Simulation summary

With DFT (PBEsol), we obtain for ZnZr₃N₄ in I4/mmm, tetragonal a density of states within about 0.2 eV of the Fermi energy of 0.233 states/eV per atom, a modulus of rigidity (Hill average) of 150.6 GPa, a Hill-averaged Young's modulus of 375.6 GPa, a C11 of 513.1 GPa, a C12 of 132.0 GPa and a C13 of 125.5 GPa. With DFT (r2SCAN), we obtain for zirconium molybdate (ZrMo₂O₈) in Pmn2₁, orthorhombic (uniaxial strain ε = +1% along [001]) a wavenumber of the lowest-lying optical phonon at the Brillouin zone centre (negative if imaginary) of 32.72 cm-1, an average ε_∞ of 3.454 and a long-wavelength refractive index n_∞ averaged over polarisation directions of 1.859. Calculations on zinc(II) selenide (ZnSe) (shear strain of +3.38% between the [110] and [001] directions) with Stillinger-Weber (force field) yield an E_strained − E_unstrained of 2.477 meV/atom and a shear stress σ_s of 1.040 GPa. Calculations on WHfSi₂ in P2₁/m, monoclinic with DFT (PBEsol) yield an electron-phonon resistivity at 300 K of 60 micro-ohm cm. With DFT (PBEsol), we obtain for CdZn₃O₄ in R3m, rhombohedral a modulus of rigidity (Hill average) of 30.22 GPa, a Hill-averaged Young's modulus of 84.15 GPa, a C11 of 178.4 GPa, a C12 of 101.8 GPa, a C13 of 97.39 GPa and a C33 of 228.3 GPa. Calculations on MgCd₂HgSSe₃ in Pm, monoclinic with hybrid DFT (HSE06) yield a calculated band gap of 1.4 eV. With DFT (r2SCAN), we obtain for ScNi₂Pb in Fm-3m, cubic a volume of 16 Å³/atom. With DFT (r2SCAN), we obtain for In₅Al₂As₄Bi₃ in R3m, rhombohedral (fixed In₅Al₂As₄Sb₃ cell) an average nearest-neighbor distance of 2.626 Å and an average Bi-site bond length (4 nearest neighbors) of 2.769 Å. Calculations on Ba₂BiI in R-3m, rhombohedral with DFT (r2SCAN) (remark: doubtful) yield a reciprocal of the direction-averaged inverse hole effective mass of 0.619 mₑ. Calculations on B₃GaP₄ in P3m1, trigonal with MACE-MPA-0 (machine-learned potential) yield a volume of 13 Å³/atom. With r2SCAN+rVV10, we obtain for Sc₃CoAl₃Ga₂ in P-62m, hexagonal a volume of 17 Å³/atom. Calculations on Al5PBi2Sb2 in R3m with DFT (LDA) (remark: without LO-TO splitting) yield a highest Γ-point phonon frequency of 416 cm-1. With hybrid DFT (HSE06), we obtain for Sr₃As₂O₈ in R-3m, rhombohedral a calculated band gap of 6.1 eV. With OFR2, we obtain for Tl₂In₃Br₃I₂ in C2/m, monoclinic a calculated band gap of 1.4 eV. Calculations on K4InI3Br2 in C2/m (+2% uniaxial strain along [010]) with DFT (PBEsol) yield a volume of 40 Å³/atom. With BEEF-vdW, we obtain for Cs2Pd3Se4 in Fmmm (on the lattice of Cs2Ni3Se4) a calculated min. direct gap of 0.989 eV.